Computed values

formula; system; method; remark; log10 of the rate of crossing the barrier in s⁻¹ (from the gas at 1 Torr, per free site, 25 °C); log10 of the rate of crossing the barrier in s⁻¹ (from the gas at 1 Torr, per free site, 250 °C); log10 of the rate of crossing the barrier in s⁻¹ (from the gas at 1 Torr, per free site, 600 °C); log10 of the rate constant of crossing the barrier in s⁻¹ (from the adsorbed state, 25 °C)
amorphous SiO2 with 4.1 × 10¹⁴ F atoms/cm²; "etch step (*O)SiF3 + CH3F(g) → *OCH3 + SiF4(g) (CH3F breaking the last Si-O back bond; once the site has reacted with 1 HF), initial d(Si-F) = 1.56, 1.57, 1.57 Å and d(Si-O) = 1.61 Å at the reacting Si, 1.61 Å bond broken, cell area 1.45 nm²"; transition-state theory on HSE06-D3(BJ)//r2SCAN+rVV10 with a CCSD(T) cluster correction; "r2SCAN+rVV10 missed its lab check on barriers; one patch of a glass that a learned potential made; one site of one small amorphous model; the surface is metastable, as it has a lower form"; -39.2; -21.7; -12.2; -31.2